Computed values

With r2SCAN, we obtain for neutral interstitial C (C_i) in bismuth arsenide Bi4As3 (space group R-3m, rhombohedral) (28 atoms per supercell) a largest shift of a host atom of 0.743 Å.